Simulation summary

formula & symmetry & case & theory & remark & step-induced dipole moment μ per edge repeat (μ > 0 lowers the work function) [D] \\
\hline
TiN & Fm$\bar{3}$m, no. 225 & [010]-oriented step edge on the (100) face, unreconstructed, monatomic step, from vicinal (201), terrace width 4.2 Å & LDA on rescaled PBEsol geometries & rough, as it depends on the slab's thickness; such dipoles came out smaller than the few measured ones & -0.019 \\
Ru & P6$_3$/mmc, no. 194 & close-packed steps, alternately of type A and type B, between (0001) terraces, unreconstructed monatomic steps, vicinal (0 1 $\bar{1}$ 12) surface, terrace width 14.0 Å, averaged over the two alternating steps & LDA on rescaled PBEsol geometries & such dipoles came out smaller than the few measured ones & 0.191 \\
W & Im$\bar{3}$m, no. 229 & [1$\bar{1}$1]-oriented step edge on the (110) face, unreconstructed, monatomic step, from vicinal (3 2 $\bar{1}$), terrace width 6.4 Å & LDA on rescaled PBEsol geometries & such dipoles came out smaller than the few measured ones & 0.174 \\
NiAl & Pm$\bar{3}$m, no. 221 & [1$\bar{1}$1]-oriented step edge on the (110) face, unreconstructed, monatomic step, from vicinal (3 2 $\bar{1}$), terrace width 5.8 Å & PBEsol & such dipoles came out smaller than the few measured ones & 0.174 \\
Cu & Fm-3m & step along [001] on the (110) surface, unreconstructed, one layer high, from the vicinal (650) surface with terraces 13.9 Å wide & PBEsol & rough, as it depends on the slab's thickness; such dipoles came out smaller than the few measured ones & 0.002 \\
WSi$_2$ & - & [1$\bar{1}$0]-oriented step edge on the (110) face, C11b structure, unreconstructed, one layer high, from the vicinal (1 1 -1) surface with terraces 7.8 Å wide, third lowest-energy edge termination in PBEsol at midway chemical potentials, whose least coordinated atom is W with 5 neighbours, with 1 fewer Si atom per period than the crystal and its terraces would have & PBEsol & such dipoles came out smaller than the few measured ones & 0.392 \\
RuAl & Pm$\bar{3}$m, no. 221 & step along [011] on the Al-terminated (100) surface, unreconstructed, one layer high, from the vicinal (5 -1 1) surface with terraces 10.5 Å wide, second lowest-energy edge termination in PBEsol at midway chemical potentials, whose least coordinated atom is Al with 4 neighbours, with 1 more Al atom per period than the crystal and its terraces would have & PBEsol & such dipoles came out smaller than the few measured ones & -0.629 \\
Rh & Fm-3m & step along [011] on the (100) surface, unreconstructed, one layer high, from the vicinal (3 -1 1) surface with terraces 4.0 Å wide & PBEsol & such dipoles came out smaller than the few measured ones & 0.097 \\
MoSi2 & - & step along [3-31] on the (110) surface, C11b structure, unreconstructed, one layer high, from the vicinal (3 2 -3) surface with terraces 5.6 Å wide & LDA on rescaled PBEsol geometries & such dipoles came out smaller than the few measured ones & -0.048 \\
CoSi$_2$ & - & A-type step on the (111) surface, fluorite structure, unreconstructed, full Si-Co-Si trilayer termination, stoichiometric single-layer step on vicinal (113), terrace width 5.4 Å, second most stable edge in PBEsol at midpoint chemical potentials, lowest-coordinated edge atom 5-fold Si & PBEsol & such dipoles came out smaller than the few measured ones & 0.108 \\
Mo & Im$\bar{3}$m, no. 229 & [$\bar{1}$11]-oriented step edge on the (211) face, unreconstructed, monatomic step, from vicinal (734), terrace width 15.5 Å & PBEsol & such dipoles came out smaller than the few measured ones & -0.044 \\
NiSi$_2$ & - & A-type step on the (111) surface, cubic fluorite, unreconstructed, terrace termination: full Si-Ni-Si layer, step height: one layer, vicinal plane: (113), terrace width: 5.5 Å, edge: second lowest in PBEsol energy at midpoint μ, least coordinated edge atom: Si (CN 5), Si excess over bulk and terraces: 1 per period & r²SCAN+rVV10 on rescaled PBEsol geometries & such dipoles came out smaller than the few measured ones & -0.117 \\